DFT results

Compound & Space group & System & Theory & Remark & Result \\
\hline
(10$\bar{1}$0)-oriented Pb3 Se1 Te2 surface & P$\bar{3}$m1, no. 164 & 15.8 Å thick film & HSE06@PBE & - & ionization energy 4.92 eV \\
GaAlAsSb & R3m & (11-20) surface, 4.2 Å film & PBEsol & - & surface formation energy 0.53 J m⁻² \\
As1 B2 Sb1 & P$\bar{4}$m2, no. 115 & neutral O at an interstitial site, 32-atom supercell, elemental reference states & SevenNet-0 (machine-learned potential) & - & ΔE$_{f}$ -1.18 eV \\
Ag3 Au1 Cu1 Ni3 Sn4 & P2/m, no. 10 & - & PW91 & doubtful: it includes the strain energy of another functional's geometry & Ni$_{3}$Au$_{2}$Ag$_{3}$Sn$_{4}$–Ni$_{3}$Cu$_{2}$Ag$_{3}$Sn$_{4}$ mixing energy (P2/m endmembers as reference) 12.03 meV atom⁻¹ \\
stranskiite (CuZn$_{2}$As$_{2}$O$_{8}$) & - & (001) surface, 18.8 Å thick film & PBEsol0 & - & electron affinity (EA) 4.74 eV \\
C14 MgZn$_{2}$ & - & - & PBEsol & - & electronic DOS in a window of about ±0.4 eV centered on the Fermi energy 0.249 states/eV per atom \\
(110)-oriented germanium(IV) selenide surface & I$\bar{4}$2d, no. 122 & 15.0 Å thick film & LAK & doubtful: it includes the strain energy of another functional's geometry & surface formation energy 0.51 J m⁻² \\
Al2 In1 P3 & P3m1, no. 156 & - & HSEsol & - & calculated bandgap energy 1.87 eV \\
SnGeS4 & - & sheet & SCAN & - & electron effective mass 0.42 m_e \\
Bi1 O2 Y2 & I4/mmm, no. 139 & - & LDA & - & electronic DOS in a window of about ±0.2 eV centered on the Fermi energy 0.118 states/eV per atom \\
Sb4S3Te3 & - & Br substituting for S (5-fold site) in a sheet, 1 in 6 & PBE & - & calculated largest eigenvalue gap in the neighborhood of the Fermi level 0.477 eV; calculated energy gap between occupied and unoccupied states 0.000 eV \\
Al1 Ga2 N2 P1 & Cm, no. 8 & - & MACE-MPA-0 (machine-learned potential) & - & bulk modulus B$_{0}$ 106 GPa \\
InGa2AlO6 & R3 & neutral In vacancy, 40-atom cell & PBEsol & - & net μ$_{spin}$ per cell 2.999 μ_B; maximum site-projected spin moment 0.390 μ_B \\
lead scandium tantalum oxide & Amm2, no. 38 & Al incorporated on the Pb sublattice, substituted fraction x = 1/6 & PBE0 & doubtful & calculated largest eigenvalue gap in the neighborhood of the Fermi level 2.460 eV \\
Ag1 Al4 Ni2 Ru1 & P4/mmm, no. 123 & neutral Ag vacancy, cell size N$_{atoms}$ = 32 & LDA & - & electronic DOS in a window of about ±0.4 eV centered on the Fermi energy 0.446 states/eV per atom \\
MnS & R-3m & Fe substituting for Mn, 1 in 14 & PBEsol+U & - & calculated largest eigenvalue gap in the neighborhood of the Fermi level 1.310 eV; calculated energy gap between occupied and unoccupied states 0.000 eV \\